Simulation summary

r²SCAN run on Er2Au2In [P4/mbm] finished: worst-axis resistivity scaling figure of merit ρ0 × λ = 28.4 ×10⁻¹⁶ Ω m²
r²SCAN run on CaMg3Pd [Cmmm] finished: worst-axis resistivity scaling figure of merit ρ0 × λ = 15.4 ×10⁻¹⁶ Ω m²
r²SCAN run on Mo2Co3Ir3 [Pm] finished: worst-axis resistivity scaling figure of merit ρ0 × λ = 27.3 ×10⁻¹⁶ Ω m²
r²SCAN run on Sc3Ni7B2 [P63/mmc] finished: worst-axis resistivity scaling figure of merit ρ0 × λ = 20.6 ×10⁻¹⁶ Ω m²
r²SCAN run on Mn3GaC2 [P63/mmc] finished: worst-axis resistivity scaling figure of merit ρ0 × λ = 204 ×10⁻¹⁶ Ω m²
r²SCAN run on Y2Ru2Ir3B4 [Fmmm] finished: worst-axis resistivity scaling figure of merit ρ0 × λ = 19.8 ×10⁻¹⁶ Ω m²
r2SCAN+rVV10 run on Sr3In2Bi3 [Cmcm] finished: worst-axis resistivity scaling figure of merit ρ0 × λ = 163 ×10⁻¹⁶ Ω m²
r²SCAN run on TiRhIrGe [I-4m2] finished: worst-axis resistivity scaling figure of merit ρ0 × λ = 71.8 ×10⁻¹⁶ Ω m²
r²SCAN run on TmNi4As2 [P42/mnm] finished: worst-axis resistivity scaling figure of merit ρ0 × λ = 24.2 ×10⁻¹⁶ Ω m²
r²SCAN run on Sr5Ca6 [Immm] finished: worst-axis resistivity scaling figure of merit ρ0 × λ = 59.9 ×10⁻¹⁶ Ω m², current spin polarization = 17 %
r²SCAN run on Ta4CuP [P4/mcc] finished: worst-axis resistivity scaling figure of merit ρ0 × λ = 14.6 ×10⁻¹⁶ Ω m²
r²SCAN run on Mg3IrPd2Ga3 [P-62m] finished: worst-axis resistivity scaling figure of merit ρ0 × λ = 17.5 ×10⁻¹⁶ Ω m²